crystal	system	theory	remark	Zn 1s binding energy shift in the initial-state approximation, relative to the Zn mean in the pristine film [eV]	Zn 1s binding energy shift without final-state effects, relative to the same atom in the absence of the defect [eV]
amorphous InGaZnO4 (cooled at 270 K/ps)	Zn atom (bonded to 4 O; 2.63 Å from the defect) at an O vacancy holding one H (charge -1; as H on metal; the missing O was bonded to 2 In and 1 Ga; nearest metals Zn at 1.5 Å, In at 1.9 Å, Zn at 2.1 Å, Zn at 2.6 Å and Ga at 3.0 Å)	DFT (r2SCAN)	not checked against measurements; a learned potential made the glass; metals trap two of the electrons, and in HSE06 such forms are almost never as stable as charge +1; includes a lasting rearrangement of the glass; without the cell's charged background, about 0.2 eV higher per unit of positive charge; with the core hole its sign may differ	0.40	0.34